We ran transition-state theory on rev-vdW-DF2//r2SCAN+rVV10 on bis(ethylcyclopentadienyl)ruthenium adsorbed on a full inhibitor layer of pivalic acid (bound by tBuCOOH + OH* → C5H9O2* + H2O; 0.7 per nm²) on model SiOCH: methylated a-SiO₂, 2.8 Si-CH₃ nm⁻², 1.4 OH nm⁻² (10 Pa gas pressure, 1.45 nm² cell) (remark: not checked against measurements; one patch of a glass that a learned potential made; the slab may have a lower form; with estimated vibrations) and found that its log10 of the equilibrium fractional coverage of the molecular (non-dissociated) precursor state at 250 °C, ignoring its reactions is -8.6.

We ran transition-state theory on r2SCAN+rVV10 on MoCl5 adsorbed on a full inhibitor layer of ethanol (bound by EtOH → C2H5O* + ½ H2; 6.7 per nm²), less one molecule per cell, on bare W(110) slab (10 Pa gas pressure, 1.48 nm² cell) (remark: not checked against measurements; each molecule is taken to wait as the bound ion; it binds more strongly between the inhibitors; the adsorbed precursor is ionized, so this holds only at about one per cell; the reference layer relaxed to a lower form; with estimated vibrations) and found that its log10 of the equilibrium fractional coverage of the molecular (non-dissociated) precursor state at 400 °C, ignoring its reactions is 0.0.